Computed values

Task: estimate the GGA-PBE result for hexagonal Ga2ScN3 (space group P6_3mc) (+2.4% uniaxial strain along [11-20], other dimensions held).
Answer: mean distance to the nearest neighbour 2.002 Å, shortest distance from Ga to its first shell of neighbours 1.975 Å and longest distance from Ga to its first shell of neighbours 2.037 Å

Task: estimate the GGA-PBE result for tetragonal HfTiO4 (space group I-4m2) (+1.5% shear strain between [110] and [001]) (remark: doubtful: the cells may differ in a second way, such as a distortion that only some of them made, so their differences needn't come from the stated change).
Answer: mean distance to the nearest neighbour 1.949 Å and shortest distance from O to its first shell of neighbours 1.893 Å

Task: estimate the PBE+D3(BJ) result for trigonal Ga2S2Se (space group P-3m1) (remark: doubtful).
Answer: mean distance to the nearest neighbour 2.334 Å, lattice constant c 9.618 Å and mean distance from the Ga site to its 4 nearest neighbours 2.352 Å

Task: estimate the PBE+D3(BJ) result for monoclinic W3MoSe5Te3 (space group Pm) (+5.4% shear strain between [010] and [001]).
Answer: mean distance to the nearest neighbour 2.576 Å, shortest distance from Te to its first shell of neighbours 2.695 Å and longest distance from Te to its first shell of neighbours 2.713 Å

Task: estimate the GGA-PBE result for cubic perovskite CsCaCl3 (space group Pm-3m) (+3% biaxial strain in the (110) plane, other dimensions held).
Answer: mean distance to the nearest neighbour 3.000 Å, shortest distance from Ca to its first shell of neighbours 2.774 Å and longest distance from Ca to its first shell of neighbours 2.814 Å

Q: What does PBE+D3(BJ) give for hexagonal SbNbP2Cl2 (space group P-6m2) (on the lattice of SbVP2Cl2)?
A: The mean distance to the nearest neighbour is 2.647 Å and the mean distance from the Nb site to its 6 nearest neighbours is 2.405 Å.

Task: estimate the GGA-PBE result for tetragonal Pb2SeS (space group P4/mmm) (+2.4% uniaxial strain along [001], other dimensions held).
Answer: mean distance to the nearest neighbour 3.060 Å, shortest distance from S to its first shell of neighbours 3.060 Å and longest distance from S to its first shell of neighbours 3.130 Å

Q: What does GGA-PBE give for an ultrathin sheet of WZrTiS6?
A: The mean distance to the nearest neighbour is 2.451 Å, the height between the outermost atoms is 2.988 Å, the lattice constant a is 5.927 Å and the mean distance from the W site to its 6 nearest neighbours is 2.437 Å.

Task: estimate the GGA-PBE result for orthorhombic TaTiGe2Si2 (space group F222) (on the lattice of ZrTiGe2Si2).
Answer: mean distance to the nearest neighbour 2.651 Å and mean distance from the Ta site to its 10 nearest neighbours 2.825 Å

Q: What does GGA-PBEsol give for orthorhombic PbPN3 (space group Amm2) (on the lattice of MoPN3)?
A: The mean distance to the nearest neighbour is 1.677 Å and the mean distance from the Pb site to its 5 nearest neighbours is 2.063 Å.

Task: estimate the GGA-PBEsol result for monoclinic LuScSi2O7 (space group C2) (+3% biaxial strain in the (001) plane, other dimensions held).
Answer: mean distance to the nearest neighbour 1.748 Å, shortest distance from Si to its first shell of neighbours 1.646 Å and longest distance from Si to its first shell of neighbours 1.658 Å

Q: What does GGA-PBEsol give for cubic K3ScF6 (space group Fm-3m) (on the lattice of K3FeF6)?
A: The mean distance to the nearest neighbour is 2.255 Å and the mean distance from the Sc site to its 6 nearest neighbours is 1.988 Å.

Q: What does GGA-PBEsol give for orthorhombic Nb3Mo3PtAl (space group Pmm2) (-3% uniaxial strain along [100], other dimensions held)?
A: The mean distance to the nearest neighbour is 2.544 Å, the shortest distance from Mo to its first shell of neighbours is 2.421 Å and the longest distance from Mo to its first shell of neighbours is 3.091 Å.

Task: estimate the GGA-PBE result for orthorhombic Fe3PtPd4Ni4 (space group Pmm2) (+0.75% shear strain between [100] and [010]).
Answer: mean distance to the nearest neighbour 2.581 Å, shortest distance from Pd to its first shell of neighbours 2.632 Å and longest distance from Pd to its first shell of neighbours 2.786 Å

Q: What does GGA-PBEsol give for CsSnCl3 (space group Pm-3m) (on the lattice of CsGeCl3)?
A: The mean distance to the nearest neighbour is 2.817 Å and the mean distance from the Sn site to its 6 nearest neighbours is 2.601 Å.

Q: What does GGA-PBEsol give for rhombohedral Cd4S2SeTe (space group R3m) (+2% biaxial strain in the (0001) plane, other dimensions held)?
A: The mean distance to the nearest neighbour is 2.606 Å, the shortest distance from Cd to its first shell of neighbours is 2.535 Å and the longest distance from Cd to its first shell of neighbours is 2.834 Å.

Q: What does GGA-PBEsol give for tetragonal Fe3CoPtNi (space group P4mm) (+1% biaxial strain in the (001) plane, other dimensions held)?
A: The mean distance to the nearest neighbour is 2.488 Å, the shortest distance from Ni to its first shell of neighbours is 2.479 Å and the longest distance from Ni to its first shell of neighbours is 2.667 Å.

Q: What does GGA-PBEsol give for tetragonal K3Re2OBr10 (space group I4/mmm) (-3% uniaxial strain along [001], other dimensions held)?
A: The mean distance to the nearest neighbour is 2.553 Å, the shortest distance from O to its first shell of neighbours is 1.830 Å and the longest distance from O to its first shell of neighbours is 1.830 Å.

Task: estimate the r²SCAN result for AlBNAs (space group R3m) (on the lattice of AlBNP).
Answer: mean distance to the nearest neighbour 1.883 Å and mean distance from the As site to its first shell of neighbours 1.964 Å

Q: What does GGA-PBEsol give for an ultrathin sheet of WSeTe (+2.4% biaxial strain in its plane)?
A: The mean distance to the nearest neighbour is 2.600 Å, the height between the outermost atoms is 3.593 Å, the shortest distance from Se to its first shell of neighbours is 2.531 Å and the longest distance from Se to its first shell of neighbours is 2.553 Å.

Q: What does r²SCAN give for monoclinic NaCrO2 (space group C2/m) (+3.38% shear strain between [010] and [001])?
A: The mean distance to the nearest neighbour is 2.085 Å, the shortest distance from Cr to its first shell of neighbours is 2.013 Å and the longest distance from Cr to its first shell of neighbours is 2.019 Å.

Task: estimate the GGA-PBE result for InSb (+2.4% uniaxial strain along [111], other dimensions held).
Answer: mean distance to the nearest neighbour 2.890 Å, shortest distance from Sb to its first shell of neighbours 2.890 Å and longest distance from Sb to its first shell of neighbours 2.917 Å

Q: What does GGA-PBE give for orthorhombic LaYAl2O6 (space group Imm2) (+1.5% biaxial strain in the (001) plane, other dimensions held)?
A: The mean distance to the nearest neighbour is 2.016 Å, the shortest distance from O to its first shell of neighbours is 1.929 Å and the longest distance from O to its first shell of neighbours is 1.981 Å.

Task: estimate the GGA-PBEsol result for monoclinic Al2InN3 (space group C2/m) (on the lattice of Sc2InN3).
Answer: mean distance to the nearest neighbour 2.081 Å and mean distance from the Al site to its 6 nearest neighbours 2.247 Å

Q: What does GGA-PBEsol give for monoclinic Sc2Ti2O7 (space group C2/m) (+1.5% uniaxial strain along [100], other dimensions held)?
A: The mean distance to the nearest neighbour is 1.878 Å, the shortest distance from Sc to its first shell of neighbours is 2.057 Å and the longest distance from Sc to its first shell of neighbours is 2.181 Å.

Q: What does rev-vdW-DF2 give for monoclinic Sn3CdO4 (space group C2/m) (+3.6% biaxial strain in the (001) plane, other dimensions held)?
A: The mean distance to the nearest neighbour is 2.187 Å, the shortest distance from Sn to its first shell of neighbours is 2.147 Å and the longest distance from Sn to its first shell of neighbours is 2.514 Å.

Task: estimate the r²SCAN result for InGa5N6 (space group Cm) (on the lattice of InAl5N6).
Answer: mean distance to the nearest neighbour 1.911 Å and mean distance from the Ga site to its 4 nearest neighbours 1.914 Å

Task: estimate the GGA-PBEsol result for rhombohedral In5Sn (space group R32) (+2% biaxial strain in the (0001) plane, other dimensions held).
Answer: mean distance to the nearest neighbour 3.297 Å, shortest distance from In to its first shell of neighbours 3.293 Å and longest distance from In to its first shell of neighbours 3.424 Å

Task: estimate the GGA-PBEsol result for cubic KNbO3 (space group Pm-3m) (+2.25% biaxial strain in the (001) plane, other dimensions held).
Answer: mean distance to the nearest neighbour 2.182 Å, shortest distance from K to its first shell of neighbours 2.849 Å and longest distance from K to its first shell of neighbours 2.881 Å

Task: estimate the GGA-PBEsol result for orthorhombic ZrVO4 (space group Pmc2_1) (on the lattice of TiVO4).
Answer: mean distance to the nearest neighbour 1.859 Å and mean distance from the Zr site to its 5 nearest neighbours 2.013 Å

Q: What does GGA-PBEsol give for a sheet of In5GaSe6 (+2% biaxial strain in its plane)?
A: The mean distance to the nearest neighbour is 2.608 Å, the height between the outermost atoms is 5.331 Å, the shortest distance from Ga to its first shell of neighbours is 2.487 Å and the longest distance from Ga to its first shell of neighbours is 2.618 Å.

Q: What does GGA-PBEsol give for monoclinic Mo2NbCN2 (space group Pm) (-3.6% biaxial strain in the (001) plane, other dimensions held)?
A: The mean distance to the nearest neighbour is 1.993 Å, the shortest distance from N to its first shell of neighbours is 1.951 Å and the longest distance from N to its first shell of neighbours is 2.100 Å.